Computed values

- α-quartz SiO2 [P3221], interstitial Ag, using elemental reference phases for the atomic chemical potentials: r²SCAN with HSE06 band edges (remark: a lower state may be missing; not checked against measurements) defect formation energy E^f for a mid-gap Fermi level 2.64 eV, preferred defect charge q with the electron chemical potential at mid-gap 1 e
- monoclinic Ga2O3, interstitial Al, using elemental reference phases for the atomic chemical potentials: rev-vdW-DF2 with HSE06 band edges (remark: a lower state may be missing; an unsure finite-size correction; not checked against measurements) defect formation energy E^f for a mid-gap Fermi level -3.01 eV, preferred defect charge q with the electron chemical potential at mid-gap 3 e